Simulation summary

formula; space group; case; functional; total spin moment per cell [Bohr magnetons]; largest local magnetic moment (spin contribution) [Bohr magnetons]
K4CdCl6 (tetrapotassium cadmium hexachloride); R-3c; point defect V_K[0] (6-fold site), 44 atoms per supercell; DFT-LDA; 0.946; 0.061
Ba4MnTaO8; Cmmm; neutral H interstitial, 28-atom cell; mBEEF; 9; 4.458